Computed values

Formula, Space group, System, Method, Result, experimental value
monoclinic GeSi2O6, C2, "neutral O vacancy (VO) (site 1 of 3), 36-atom cell, chemical potentials of the pure elements", MACE-MPA-0 (machine-learned potential), formation enthalpy 4.72 eV, -
alpha-titanium monoxide, -, -, MACE-MPA-0 (machine-learned potential), E_form -2.58 eV/atom, "formation enthalpy = -519.61 kJ/mol, or -2.6927 eV/atom (s-A (low-temperature), 298 K)"